Calculations on a trivalent carbon defect bonded to three silicon atoms near the interface of SiO$_2$ on the polar faces of 4H-SiC (0.8 Å into the 4H-SiC from interface 2, the C face, (000-1), of 4H-SiC against SiO2, total charge +1, reaction: among the atoms of C-H + H on an anion, a step that breaks O-H and forms C-H) with HISS (remark: one path at one site in one model; a more direct path may be much lower; the same calculation in HSE06 missed its lab check) yield an energy of the transition state relative to the neutral dangling bond alone, H2 in the gas and a hole at the valence edge of 4H-SiC of -1.63 eV.